Calculated properties

r2SCAN on HSE06 geometries predicts that F on O's site next to Mg on Ti's site in tetragonal SrTiO3 (I4/mcm) (charge 0, spin 1/2, on the O site with 4 Sr and 2 Ti at a mean 2.49 Å, about C1 symmetry, nucleus: Sr with 11 O at 2.61 to 2.92 Å and 1 F at 2.97 Å, 2.72 Å from the atom with the most spin) (remark: this charge is never the stable one; some of the distortion may be the host's own; the isotropic part lacks core polarization) has an isotropic HFC of ⁸⁷Sr of 3.78 MHz and a ⁸⁷Sr anisotropic hyperfine coupling b (A∥ = a + 2b) of -0.28 MHz.
DD-PBE0 on HSE06 geometries predicts that the F-Y pair (F<sub>O</sub>–Y<sub>Hf</sub>) in monoclinic HfO<sub>2</sub> (charge +1, spin 1/2, on the O site with 3 Hf at a mean 2.08 Å, about C1 symmetry, nucleus: Hf with 7 O at 2.06 to 2.18 Å, 2.13 Å from the atom with the most spin) has an integrated spin magnetization in the atom's Voronoi volume of -0.019 electrons.
RPBE ΔSCF on r2SCAN+rVV10 geometries predicts that a C atom (in C5H5Co; bonded to H, 2 C and Co; one of 5 alike) of the adsorbed product of the step Co(C5H5)(CO)* → Co(C5H5)* + CO* (earlier: CoCp(CO)2 dissociates at its bond to CO) on clean (111) surface of rhodium (adsorbed at a surface density of 1.01 × 10¹⁴ per cm²) (remark: not checked against measurements; may be in another magnetic state; the product may have lower forms) has a core-level C 1s binding-energy shift (relative to C bonded to H, 2 C and Co in gaseous CoCp(CO)2, after adding the adsorbate-free surface's work function) of -1.88 eV.
RPBE ΔSCF on r2SCAN+rVV10 geometries predicts that a surface Ti atom (bonded to 6 Si, and to O of the adsorbate; level with the adsorbate-free surface's top heavy atom) beside reacted SOCl2 (split into S (on Si and Ti), O (on Si and Ti) and 2 × Cl (on Ti)) on clean (001)-oriented C54 TiSi<sub>2</sub> surface (adsorbed at a surface density of 0.64 × 10¹⁴ per cm²) (remark: its lab check passed, but had no case like this; the thin slab distorts; the surface is metastable, as it has a lower form; its calibration, in a metal, may not carry over; other products may be lower) has a Ti 2p3/2 binding energy (referenced to the Fermi level, calibrated to one measured line) of 454.16 eV.